I-42d CuAlTe2(103) on I-42d AgInS2(103)
functional: r²SCAN+rVV10 with dielectric-dependent hybrid r²SCAN band edges
remark: not checked against measurements
valence offset (film less substrate): 1.03 eV
conduction offset (film less substrate): 1.50 eV

F-43m AlSb(110) on P-4m2 InGaSb2(100) [zincblende (110)], fit 2
functional: HSE06
remark: not checked against measurements
valence offset (film less substrate): -0.59 eV
conduction offset (film less substrate): 0.85 eV

F4̄3m AlSb(110)/F4̄3m InP(110) junction
functional: HSE06
valence offset (film less substrate): 0.81 eV

R3̄m RbPrSe₂(101̄4)/F4̄3m CdSe(110) junction
functional: r²SCAN+rVV10 with HSE06 band edges
remark: 4f levels left out
valence offset (film less substrate): -0.02 eV
conduction offset (film less substrate): 1.10 eV

I4̄2d AgAlSe₂(101)/I4/mmm Bi₂O₂Se(112) junction
functional: r²SCAN+rVV10 with HSE06 band edges
valence offset (film less substrate): 0.02 eV

F4̄3m GaN(110)/Pnma MgB₄(101) junction
functional: r²SCAN+rVV10 with HSE06 band edges
valence offset (film less substrate): -2.38 eV
conduction offset (film less substrate): -0.05 eV

I4̄2d MgGeP₂(110)/I4̄2d CdSiAs₂(110) junction, fit 2
functional: r²SCAN+rVV10 with HSE06 band edges
remark: this method missed its lab check
valence offset (film less substrate): -0.51 eV
conduction offset (film less substrate): 0.12 eV

Pmmm KAuO2(010) on C2/m Ga2O3(100)
functional: r²SCAN+rVV10 with HSE06 band edges
valence offset (film less substrate): 3.19 eV
conduction offset (film less substrate): 1.92 eV